Computed values

C-type Y2O3, complex formed by a vacancy on the oxygen sublattice and a germanium dopant on an yttrium site, charge -2, spin 1/2, on the Y site with 6 O at a mean 2.28 Å, about C1 symmetry, nucleus: Y with 5 O at 2.20 to 2.36 Å and 1 Ge at 2.94 Å, 2.94 Å from the atom with the most spin; HSE06 (remark: the isotropic part lacks core polarization); principal ⁸⁹Y hyperfine value (smallest in size): -42.8 MHz; principal ⁸⁹Y hyperfine value (middle in size): -43.1 MHz; principal ⁸⁹Y hyperfine value (largest in size): -53.4 MHz
monoclinic HfO2, complex formed by an yttrium dopant on a hafnium site and an indium dopant on a hafnium site, charge -1, spin 1/2, about C1 symmetry, nucleus: Y with 7 O at 2.17 to 2.34 Å, part of the defect, 4.3 Å from the atom with the most spin; HSE06 (remark: this charge is never the stable one; the isotropic part lacks core polarization); principal ⁸⁹Y hyperfine value (smallest in size): -0.96 MHz; principal ⁸⁹Y hyperfine value (middle in size): -0.99 MHz; principal ⁸⁹Y hyperfine value (largest in size): -2.55 MHz
alpha-quartz GeO2, complex formed by a hydrogen interstitial and an yttrium dopant on a germanium site, charge +1, spin 1/2, about C1 symmetry, nucleus: Y with 7 O at 2.01 to 3.03 Å, part of the defect, 3.03 Å from the atom with the most spin; HSE06 (remark: a lower, rearranged state exists; the isotropic part lacks core polarization); principal ⁸⁹Y hyperfine value (smallest in size): 0.44 MHz; principal ⁸⁹Y hyperfine value (middle in size): 0.64 MHz; principal ⁸⁹Y hyperfine value (largest in size): 0.66 MHz